| crystal | system | theory | remark | O K-edge XANES onset energy at σ = 0.25 Mb [eV] | O K-edge absorption centroid position in the 528–548 eV window [eV] | energy of the 1st of 3 peaks in the oxygen K-edge X-ray absorption spectrum [eV] | energy of the 2nd of 3 maxima in the oxygen K-edge X-ray absorption spectrum [eV] | energy position of peak 3 of 3 in the O K-edge absorption spectrum [eV] |
|---|---|---|---|---|---|---|---|---|
| a-InGaZnO₄ (cooling rate 270 K/ps) | O atom (neighbours Ga at 1.84 Å (which has 4 O), In at 2.05 Å (4 O), In at 2.20 Å (6 O)), defect-free, quenched sample 2, 1 eV broadening, energy scale calibrated to ZnO's measured peak | LAK with a full core hole on r2SCAN geometries | such values missed their lab check; a learned potential made the glass | 531.82 | 538.31 | 534.5 | 538.3 | 545.9 |